Simulation summary

Calculations on Y2Bi4O9 [C2/m] with r2SCAN yield an electron band mass of 1.11 m_e.

Calculations on C6H8Cl2N2Ni [P2/c] with rVV10 yield an electron band mass of 2.07 m_e.

Calculations on S [P3221] (0.5 GPa) with HSE06+D3 yield an electron band mass of 0.86 m_e.

With PBEsol, we obtain for Na5AgAs2S8 [Pm] (remark: doubtful) an electron band mass of 0.38 m_e.

Calculations on HfZrMo4O16 [C2] with AM05 yield an electron band mass of 1.56 m_e.

With r2SCAN, we obtain for Sr3Ca5Ni2S12 [R32] (biaxial ε∥ = -2.4%, (11-20) plane) an electron band mass of 0.55 m_e.

Calculations on SrCu2O2 [I41/amd] with PBEsol yield an electron band mass of 0.30 m_e.

With GLLB-SC, we obtain for wurtzite AlP an electron band mass of 0.33 m_e.

With TASK, we obtain for Ba3ZnN2O [P4/mmm] an electron band mass of 0.55 m_e.

Calculations on Ni2In-type BaF2 (16 GPa) with EV93 yield an electron band mass of 0.57 m_e.

With PBEsol, we obtain for Mg2WMoN4 [P-6m2] an electron band mass of 0.60 m_e.

With vdW-DF-C09, we obtain for CsNaTa2O6 [Amm2] an electron band mass of 0.46 m_e.

Calculations on ZrGeSiN4 [Imma] (biaxial ε∥ = -0.5%, (001) plane) with PBEsol yield an electron band mass of 0.36 m_e.

With rVV10, we obtain for C4H9NO4Se [Pc] (1 GPa) (remark: doubtful) an electron band mass of 1.97 m_e.

Calculations on SrSnZr2O6 [R3] (16 GPa) with LAK yield an electron band mass of 0.77 m_e.

With PBEsol, we obtain for Sc3Y2Ga2N7 [R3m] (+1.2% biaxial strain in the (0001) plane) an electron band mass of 0.35 m_e.

Calculations on C8H7NO2 [P21] with r2SCAN+D4 (remark: doubtful) yield an electron band mass of 3.97 m_e.

Calculations on Sr2ZrPbO6 [P21/c] with r2SCAN yield an electron band mass of 0.47 m_e.

With WC, we obtain for CaNbVO6 [Cm] (+3% shear strain between [010] and [100]) (remark: doubtful) an electron band mass of 2.49 m_e.

Calculations on C16H4Br4N4 [P-1] with HSE06+D3 (remark: doubtful) yield an electron band mass of 3.57 m_e.

With r2SCAN, we obtain for hexagonal diamond Si [P63/mmc] (sheared by +0.75% between the [11-20] and [0001] axes) (remark: doubtful) an electron band mass of 0.27 m_e. Experiment gives unstrained Si (phase not stated) an electron mass of 0.19 m_e (smallest effective mass).

With GFN1-xTB (tight binding), we obtain for β-Si3N4 [P63/m] an electron band mass of 1.26 m_e. In experiments on Si3N4 (amorphous), the electron mass is 0.5 m_e (film, approximate value).

With r2SCAN, we obtain for Zn6SSe2Te3 [Aem2] an electron band mass of 0.14 m_e.

Calculations on LiHfRhPb [F-43m] with TASK (remark: doubtful) yield an electron band mass of 1.92 m_e.

With r2SCAN, we obtain for SnBe3S3Se [Pmm2] (remark: doubtful) an electron band mass of 0.63 m_e.

Calculations on Mg3Cd2HgTe6 [Cm] (-1.5% [100] uniaxial strain) with vdW-DF2 yield an electron band mass of 0.09 m_e.

Calculations on C26H26Br2N2Se3 [P-1] with rVV10 yield an electron band mass of 1.65 m_e.

With PBEsol, we obtain for Ba3SrO4 [Cmmm] (remark: doubtful) an electron band mass of 0.51 m_e.

Calculations on PbCd3S4 [Pm] (biaxial ε∥ = +2.25%, (001) plane) with PBEsol yield an electron band mass of 0.29 m_e.

Calculations on chalcopyrite AgAlS2 [I-42d] with vdW-DF2 yield an electron band mass of 0.21 m_e.

Calculations on wurtzite GaP [P63mc] (2 GPa) with r2SCAN (remark: doubtful) yield an electron band mass of 0.32 m_e. In the lab, GaP (zincblende, F-43m) at ambient pressure shows an electron mass of 0.35 m_e.

With PBEsol, we obtain for RbKCu2C4 [P-4m2] (2 GPa) an electron band mass of 0.34 m_e.